First-principles data

Formula & Space group & System & Method & Cell volume per atom [Å^3/atom] \\
\hline
TaTi$_5$ & P$\bar{6}$2m, no. 189 & +1.2% uniaxial strain along [0001] & r²SCAN+SOC & 17.6 \\
Cu$_3$CoSc$_4$ & P4/mmm, no. 123 & - & MACE-MPA-0 (machine-learned potential) & 16.8 \\
ZnCdSSe & P6$_3$mc, no. 186 & -1% biaxial strain in the (10-10) plane & PBEsol & 23.2 \\
RuScSr$_2$O$_6$ & C2/m, no. 12 & - & PBEsol & 12.5 \\
GaZr$_2$B & R$\bar{3}$m, no. 166 & +0.5% biaxial strain in the (11-20) plane & HSE06 & 17.8 \\
IrLi$_2$Na$_2$O$_4$ & C2/m, no. 12 & - & r2SCAN & 11.1 \\
Sc4Se3Te3 & R-3m & - & SevenNet-0+D3(BJ) (machine-learned potential) & 25.5 \\
YTeF & P6$_3$/mmc, no. 194 & - & SevenNet-0 (machine-learned potential) & 24.9 \\